Simulation summary

an extra O atom in amorphous Ta50C25N25, mean over cells, without zero-point energy
functional: RPBE on rescaled r2SCAN geometries
remark: not checked against measurements; a most stable site has a host atom moved to another place, and a lower one may have been missed; a learned potential made the glass
solution energy per atom at the most stable site relative to triplet O2 gas: -3.22 eV